Simulation summary

[SCAN] Pt1 Se4 Ti1 (P-3m1), neutral Pt vacancy, supercell of 24 atoms: near-Fermi-level density of states (DOS, window half-width ≈ 0.4 eV) = 0.388 states/eV per atom